We ran HSE06 on NbHfBa₂O₆ [Fm3̄m] (+3% biaxial strain in the (111) plane) and found that its calculated E_g is 0.0 eV.
We ran PET-OMat-S (machine-learned potential) on AlGa₄N₂As₃ [R3m] (at 10 GPa) and found that its mean atomic volume is 17 A^3/atom.
We ran MEAM (force field) on Ni₂Co [C2/m] and found that its lowest zone-center optical phonon frequency (negative if imaginary) is 191.7 1/cm.
We ran r²SCAN on boron oxide-I (remark: doubtful) and found that its directionally averaged hole effective mass (harmonic mean) is 3.396 m0.
We ran mBJ on BaSiSb2O8 [C2/m] and found that its average electron effective mass is 0.63 m0.
We ran HSE06 on RhIrMoAl [Pmmm] and found that its electronic DOS in a window of about ±0.2 eV centered on the Fermi energy is 0.682 states/eV per atom, its Fermi-surface average of v_F is 4.224 10⁵ m/s, its isotropic shear modulus μ (Hill approximation) is 53.17 GPa, its polycrystalline Young's modulus (Hill) is 149.5 GPa, its Poisson's ratio (Voigt–Reuss–Hill average) is 0.406 and its longitudinal sound velocity v_l (polycrystalline) is 5.243 km s⁻¹.
When Hf2FeCo [P4/mmm] is calculated with rMS-RPBEl (remark: doubtful: it includes the strain energy of another functional's geometry), the formation energy per atom is -0.4 eV per atom.
When Bi₂NiMn₆ [P6̄2m] is calculated with LDA (remark: doubtful: it relaxed to a cell whose proportions differ from the given one's by over 8%), the net magnetic moment μ is 0.2 μB per atom.
We ran HSE06 on Al₃Ir₃Si [R3̄m] (on the lattice of Co3Al3Si) and found that its calculated E_g is 0.0 eV.
We ran r²SCAN on Sr₂Cs₂AsSb [P4mm] and found that its bulk modulus B_0 is 17 GPa.
We ran MACE-MPA-0 (machine-learned potential) on SnAlNb₆C₂ [Fm3̄m] (remark: without LO-TO splitting) and found that its highest phonon wavenumber at q = 0 (without LO–TO splitting) is 503 1/cm.
We ran HSE06 on Ag₅Ti [Cmmm] and found that its net magnetic moment μ is 0.3 μB per atom.
When Li₄H₁₆Sb₃PC₄O₁₂ [P1] is calculated with r²SCAN+D3(BJ), the formation energy per atom is -1.0 eV per atom.
When NaAuSe [P63/mmc] is calculated with LDA, the lowest zone-center optical phonon frequency (negative if imaginary) is 18.03 1/cm.
We ran r²SCAN on RuTa₇ [I4/mmm] and found that its electronic DOS in a window of about ±0.2 eV centered on the Fermi energy is 0.823 states/eV per atom.
We ran GGA-PBEsol on AuSrO₂ [P4/mmm] and found that its formation energy per atom is -1.5 eV per atom.